Computed values

Task: estimate the r²SCAN result for B solute at the Σ9 (221)[11̄0] STGB in fcc Rh (interstitial impurity, 2.31 impurity atoms per nm²).
Answer: shortest boron-rhodium distance 2.09 Å, q_Bader(B solute) 0.16 e and solute-induced expansion normal to the boundary (relative to the clean boundary) 0.10 Å

Task: estimate the r²SCAN result for the Bᵢ defect in rhodium silicide (RhSi) (space group Pnma) (alternative low-energy configuration, B coordinated to 3 Rh and 4 Si, 1.66 Å from the closest Rh site of the defect-free lattice).
Answer: shortest boron-rhodium distance 1.94 Å and shortest boron-silicon distance 2.18 Å